Calculated properties

formula & symmetry & theory & rms atomic displacement of calcium per Cartesian direction at 0 K [angstrom] & rms atomic displacement of palladium per Cartesian direction at 0 K [angstrom] & rms atomic displacement of fluorine per Cartesian direction at 0 K [angstrom] \\
\hline
CaPdF4 & I4/mcm, No. 140 & DFT (r2SCAN) & 0.048 & 0.035 & 0.062 \\